DFT results

When Nb2Mn3Pt intermetallic (space group P63/mmc) is calculated with r²SCAN, the unscreened plasma frequency is 1.62 eV, the Fermi velocity vF (rms) is 1.49 ×10⁵ m/s, the resistivity–mean free path product (ρλ) is 30.3 ×10⁻¹⁶ Ω m², the minimum plasma energy ħω_p is 1.58 eV, the ħω_p (max) is 1.70 eV and the ρλ product along the best axis is 28.6 ×10⁻¹⁶ Ω m².
We ran r²SCAN on Mg3Ir4Sn intermetallic (space group Pmmm) and found that its ρ × λ (worst axis) is 13.2 ×10⁻¹⁶ Ω m².
We ran r²SCAN on Mg2Pd9Sn intermetallic (space group P4/mmm) and found that its average volume per atom is 15.5 Å^3/atom.
When Cs2LiGaF6 (space group P-3m1) is calculated with r²SCAN, the c-axis hole effective mass is 8.5 m0.
We ran r2SCAN+U+rVV10 on FeBAs2O6 (space group C2/c) and found that its valence-band density-of-states effective mass is 7.2 m0, its Nv at 300 K is 4.9e+20 per cm³ and its spacing between the uppermost valence band and the next one of like spin is 0.06 eV.
We ran r2SCAN+rVV10 shifted to the HSE06 gap on CaYAsSe (space group R3m) and found that its long-wavelength refractive index is 2.85, its clamped-ion dielectric permittivity ε(∞) is 8.10, its n(589 nm) is 3.53, its birefringence Δn at long wavelengths is 0.108, its birefringence at 589 nm is 0.267 and its photon energy hν at the 1 per micron onset of direct absorption is 1.93 eV.
We ran HSE on chalcopyrite GaSb0.5As0.5 and found that its calculated smallest direct gap is 1.07 eV, its calculated Eg^SOC is 0.90 eV and its calculated Eg^dir (with SOC) is 0.90 eV. Experiment gives GaSb0.5As0.5 (alloy, F-43m) a band gap of 0.81 eV.
We ran r²SCAN on La8MgCo2 intermetallic (space group C2/m) and found that its La 5d orbital occupancy per atom is 2.4, its centroid of the occupied La 5d PDOS (EF = 0) is -1.27 eV, its La 4f orbital occupancy per atom is 0.1, its centroid of the occupied La 4f PDOS (EF = 0) is -1.12 eV, its Co 3d orbital occupancy per atom is 7.9 and its centroid of the occupied Co 3d PDOS (EF = 0) is -1.76 eV.